Task: estimate the DFT-HSE06 result for an O vacancy near the interface of SiO2 on the ±c polar faces of 4H-SiC (3.1 Å into the amorphous SiO2 from interface 1, the Si face, (0001), of 4H-SiC against SiO2, total charge 0, reaction: Si-Si + NH3 → Si-NH2 + H-Si) (remark: one path at one site in one model; the bonds that change differ from those named; an end point may not be fully relaxed; the products have a lower arrangement; not checked against measurements).
Answer: relative energy of the final state (zero: separated neutral site and NH3 gas molecule) 0.09 eV